Si(100)-(2×1):H (one H per dimer atom), reaction Si-H* + Al(OMe)3 → Si-Al(OMe)2* + MeOH (ligand exchange on a hydrogen-ended surface), 1.18 nm² surface cell by HSE06-D3(BJ)//r2SCAN+rVV10 with a CCSD(T) cluster correction (remark: not checked against measurements) -> adsorption energy before reaction (negative if bound) -0.62 eV, reaction energy (from the separated reactants to the separated products) 0.59 eV, reaction energy (from the separated reactants to the adsorbed products, before desorption) -0.60 eV, desorption energy of the gaseous product 1.19 eV
α-cristobalite SiO2(101) with 4.9 single silanols per nm², reaction O-GeCl3* + NH3 → O-GeCl2(NH2)* + HCl (co-reactant's ligand exchange; following O-H* + GeCl4 → O-GeCl3* + HCl; the grafted Ge is bonded to one O of the surface), 1.63 nm² cell by RPBE//r2SCAN+rVV10 (remark: not checked against measurements) -> adsorption energy before reaction (negative if bound) -0.29 eV, reaction energy (from the separated reactants to the separated products) 0.25 eV, reaction energy (from the separated reactants to the adsorbed products, before desorption) 0.14 eV, desorption energy of the gaseous product 0.11 eV